Calculated properties

N segregated at the Σ9 (221)[1-10] symmetric tilt grain boundary in fcc Rh, one impurity atom per 0.87 nm²
functional: DFT-r2SCAN
remark: not checked against measurements; the host has moments that may be an artifact
free-surface segregation energy from an interstitial site in bulk Rh (negative if bound) (solute at its most stable site on either fracture surface): -2.13 eV

amorphous HfO2 with 6.7 OH per 100 Å² of surface, reaction C5H13O2Si* + H2O → C5H14O3Si + H* at a full inhibitor layer of trimethoxy(propyl)silane (bound by Si(nPr)(OMe)3 + H* → SiC5H13O2* + CH4O; 2.5 per nm²), supercell area 1.19 nm², p_gas = 10 Pa
functional: transition-state theory on HSE06-D3(BJ)//r²SCAN+rVV10
remark: r2SCAN+rVV10 missed its lab check on layers' densities and losses; a higher saddle may lie on the way; one patch of a glass that a learned potential made; the loss may only thin the layer; with estimated vibrations
log10 of the net rate per site in s⁻¹, ignoring competing reactions (150 °C): -10.1
log10 of the net rate per site in s⁻¹, ignoring competing reactions (250 °C): -8.1
log10 of the net rate per site in s⁻¹, ignoring competing reactions (350 °C): -6.8
log10 of the net rate per site in s⁻¹, ignoring competing reactions (450 °C): -5.8

am-InGaZnO4, Zn atom (bonded to 4 O; 2.97 Å from the defect) at interstitial H (charge +1; as a hydroxyl; nearest metals Ga at 2.4 Å, In at 2.6 Å, Ga at 2.8 Å, Ga at 2.9 Å and Zn at 3.0 Å)
functional: DFT-r2SCAN
remark: not checked against measurements; a learned potential made the glass; includes a lasting rearrangement of the glass; without the cell's charged background, about 0.2 eV higher per unit of positive charge; with the core hole its sign may differ
initial-state Zn 1s binding-energy shift (relative to its element's mean in the defect-free film): 0.32 eV
initial-state Zn 1s binding-energy shift (relative to the same atom without the defect): 0.08 eV

InAs:Zn (F-43m, [Zn] = 1.1×10²¹ cm⁻³, 6.25% of the In sublattice), neutral dopants in a periodic supercell, lattice constants fixed at the undoped r2SCAN+rVV10 values, without SOC
functional: TASK on r²SCAN geometries
remark: not checked against measurements
dopant scattering potential for holes (rms matrix element times cell volume, between states 0.73 Å⁻¹ apart and 0.26 eV from the band edge): 42 eV Å³

I adatom on a bare Cu(111) slab, adsorbate surface density 1.14 × 10¹⁸ m⁻²
functional: RPBE
shortest bond from adsorbate I to surface Cu: 2.73 Å

Mo_Si at the (114)[1-10] symmetric tilt grain boundary in C11b MoSi2, 1 antisite/0.81 nm²
functional: RPBE
remark: not checked against measurements
segregation energy from a substitutional site in bulk MoSi2 (negative if bound) (most stable site): -3.07 eV

product complex for the gas-phase abstraction reaction RuOF4 + SiCl3 → RuOF3 + SiCl3F, spin multiplicity 2
functional: ωB97X-D3(BJ)
entropy at 298 K and 1 bar relative to the separated reactants: -140.7 J/(mol K)
total Hirshfeld charge on the first reactant's atoms: -0.27 e
net spin population on the first reactant's atoms: 1.00

amorphous In-Ga-Zn oxide (In:Ga:Zn = 5:1:6), In atom (bonded to 5 O; 3.34 Å from the defect) at an O vacancy holding two H (charge +2; as one H on metal and a hydroxyl; the missing O was bonded to 3 In; nearest metals In at 2.0 Å, In at 2.3 Å, In at 2.6 Å, In at 2.9 Å and In at 3.3 Å)
functional: DFT-r2SCAN
remark: such values missed their lab check, which had only other elements; a learned potential made the glass
quadrupole coupling C_Q of ¹¹⁵In: -121 MHz
field-gradient asymmetry η: 0.69